First-principles data

| Compound | Space group | Case | Method | Remark | Result |
|---|---|---|---|---|---|
| monoclinic Mn₃K₂S₄ | P2/c, no. 13 | (001) surface plane, outermost layer half a layer of K, subsurface Mn | DFT (r2SCAN) | - | magnetization integrated within the sphere around each topmost Mn atom 4.09 Bohr magnetons |
| orthorhombic GaInBa₂O₅ | Imma, no. 74 | In on the Ga site (In_Ga), in the growth that favours it most | r2SCAN with HSE06 band edges | - | formation energy in the +1 charge state with the Fermi level at the valence band maximum 0.47 eV; formation energy in the 0 charge state with the Fermi level at the valence band maximum 0.51 eV; formation energy in the -1 charge state with the Fermi level at the valence band maximum 3.48 eV; formation energy in the -2 charge state with the Fermi level at the valence band maximum 6.54 eV |
| molybdenum trioxide-II | P2₁/m, no. 11 | Cl atom occupying an O lattice site (Cl_O), site 2e at 0.23 0.25 0.45 | r2SCAN+rVV10 with HSE06 band edges | further charges may be stable | 0–0 transition energy for hole capture starting from charge state 0 2.15 eV; reorganization energy for hole capture by the q = 0 defect 0.60 eV; average phonon energy for hole capture in charge state 0 82 meV; HR factor S, lower limit (h⁺ capture, charge state 0) 7.3; classical hole capture barrier from the configuration coordinate diagram (initial charge 0) 1.00 eV; PL peak position for radiative hole capture by the 0 charge state 1.55 eV |
| monoclinic niobium diarsenide | C2/m, no. 12 | (001) surface plane, outermost layer As, subsurface Nb | DFT (r2SCAN) | - | tensile surface stress τ averaged over in-plane directions 2.8 N/m |
| monoclinic W₃ZrFr₂O₁₂ | C2, no. 5 | Ba atom occupying a Fr lattice site (Ba_Fr), in the growth that favours it most | r2SCAN with HSE06 band edges | further charges may be stable | formation energy in the +1 charge state with the Fermi level at the valence band maximum -2.44 eV |
| tetragonal Rh₅NiMg₂B₂ | P4/mbm, no. 127 | (100) surface plane, outermost layer Rh, subsurface Mg | DFT (r2SCAN) | - | tensile surface stress τ averaged over in-plane directions 2.0 N/m |
| monoclinic Pb₂NbO₈Se₂Cl | P2₁, no. 4 | (001) surface plane, outermost layer Cl, subsurface Pb and O | DFT (r2SCAN) | - | ESS − EV (filled surface states) 0.49 eV; tensile surface stress τ averaged over in-plane directions 0.0 N/m |
| Sr7Hf(BO3)6 | R-3 | Hf vacancy | r2SCAN with HSE06 band edges | further charges may be stable | trap level Et − Ev (-3/-4) 2.93 eV; trap depth Ec − Et (-3/-4) 3.19 eV |
| sulvanite-type copper vanadium telluride | - | Te self-interstitial (Teᵢ), in the growth that favours it most | r2SCAN+rVV10 with HSE06 band edges | further charges may be stable | formation energy in the +2 charge state with the Fermi level at the valence band maximum 1.95 eV; formation energy in the +1 charge state with the Fermi level at the valence band maximum 2.24 eV; formation energy in the 0 charge state with the Fermi level at the valence band maximum 2.86 eV; formation energy in the -1 charge state with the Fermi level at the valence band maximum 3.41 eV; formation energy in the -2 charge state with the Fermi level at the valence band maximum 5.38 eV |
| Ba3HfF10 | Cmcm | Sm on Ba's site, site 4c at 0 0.11 0.25, in the growth that favours it most | r2SCAN with HSE06 band edges | further charges may be stable | formation energy in the +1 charge state with the Fermi level at the valence band maximum -6.01 eV; formation energy in the 0 charge state with the Fermi level at the valence band maximum 1.92 eV; formation energy in the -1 charge state with the Fermi level at the valence band maximum 10.26 eV; formation energy in the -2 charge state with the Fermi level at the valence band maximum 18.43 eV; formation energy in the -3 charge state with the Fermi level at the valence band maximum 27.35 eV |
| monoclinic Ag₄Rb₂S₃ | C2/m, no. 12 | self-localized hole | DFT (r2SCAN) | no self-trapped carrier was found | self-trapping energy 0.00 eV |
| orthorhombic MgLi₂Br₄ | Cmmm, no. 65 | Eu atom occupying a Li lattice site (Eu_Li) | r2SCAN with HSE06 band edges | - | trap level Et − Ev (+2/+1) 1.18 eV; trap depth Ec − Et (+2/+1) 4.63 eV; trap level Et − Ev (+1/0) 5.28 eV; trap depth Ec − Et (+1/0) 0.53 eV; trap level Et − Ev (0/-1) 5.43 eV; trap depth Ec − Et (0/-1) 0.38 eV |